DFT results

formula & space group & system & method & remark & result \\
\hline
cubic boron nitride & - & manganese on the boron site (MnB), net spin 4 μB at charge 0 and 5 μB at charge -1 & DD-r2SCAN & - & ε(0/-1) − E$_{v}$ 3.15 eV; E$_{c}$ − ε(0/-1) 3.53 eV \\
SiCl$_{2}$OCH$_{3}$* dissociation to CH$_{3}$O* and SiCl$_{2}$* on the Si termination of ZrSi$_{2}$(021) (c < a < b setting) & - & - & r2SCAN+rVV10//rev-vdW-DF2 & not checked against measurements & ΔE$_{r}$ (each adsorbed species calculated separately) -0.19 eV \\
the transition state of the gas-phase ligand exchange SiH2(OCH3)2 + AlH3 → SiH3OCH3 + AlH2(CH3O) & - & singlet path & ωB97X-D3(BJ) & - & length of the forming Al–O bond 1.80 angstrom; Al–O Mayer bond order (forming bond) 0.69 \\
HfSe2 & P-3m1 & (10-10) surface, 1T polytype, 16.2 Å slab, relaxed in the 1×1 cell, cut between atomic planes 1.08 Å apart, with Se outermost on both sides & r2SCAN+rVV10 & may be a surface state & ionization potential (IP) of the highest occupied state 6.35 eV \\